First-principles data

[BEEF-vdW] BrSbSr2(11-20) surface (R-3m), 9.5 Å slab: surface energy σ = 0.55 J/m^2
[MACE-MPA-0 (machine-learned potential)] beryllium mercury zinc sulfide BeHgZn2S4 (R3m), (11-20)-oriented surface, 7.5 Å slab: surface energy σ = 0.23 J/m^2